compound & symmetry & case & theory & result \\
\hline
Ni$_2$Zr$_6$Si$_5$Ge & P1 & two widely spaced dopants & r²SCAN & density of states within about 0.4 eV of the Fermi level 0.460 states/eV per atom \\
ordered NbS$_{0.5}$Se$_{1.5}$ & P$\bar{6}$m2 & neutral N in an interstitial position (N$_{i}$), 36-atom simulation cell & r²SCAN & density of states within about 0.4 eV of the Fermi level 0.580 states/eV per atom \\
V$_5$BGe$_3$ & P6$_3$/mcm & - & SCAN+rVV10 & density of states within about 0.4 eV of the Fermi level 0.685 states/eV per atom \\
La3Ni2Si3 & Cmcm & - & HSE06 & density of states within about 0.4 eV of the Fermi level 0.450 states/eV per atom \\
RhTi$_2$ & I4/mmm & Ca replacing Rh (Ca$_{Rh}$), 11.1% Ca doping & r²SCAN & density of states within about 0.4 eV of the Fermi level 0.733 states/eV per atom \\
Al$_4$RuTaTi$_2$ & Pmm2 & neutral Ti-on-Ta antisite (Ti$_{Ta}$), 32-atom simulation cell & r²SCAN & density of states within about 0.4 eV of the Fermi level 0.640 states/eV per atom \\
In$_3$La$_9$N$_2$ & P$\bar{3}$m1 & - & MS-B86bl & density of states within about 0.4 eV of the Fermi level 0.845 states/eV per atom \\
Nb2W5Mo5 & C2/m & - & r²SCAN & density of states within about 0.4 eV of the Fermi level 0.428 states/eV per atom \\
Sc4Cu2GaAl & R-3m & neutral Al vacancy, 32-atom cell & PBEsol & density of states within about 0.4 eV of the Fermi level 0.889 states/eV per atom \\
GdPdCd & P-62m & Y substituting for Gd, 16.7% Y & PBEsol+U & density of states within about 0.4 eV of the Fermi level 0.657 states/eV per atom; spin polarisation near the Fermi level 8.08 %; net spin moment of the cell 37.07 μB; largest spin moment on one atom 6.970 μB \\
PtCoGe$_2$ & P2$_1$/m & Fe replacing Co (Fe$_{Co}$), substituted fraction x = 1/8 & vdW-DF2 & density of states within about 0.4 eV of the Fermi level 0.371 states/eV per atom \\
In$_2$PdHf & P4/mmm & - & r²SCAN+SOC & density of states within about 0.4 eV of the Fermi level 0.390 states/eV per atom \\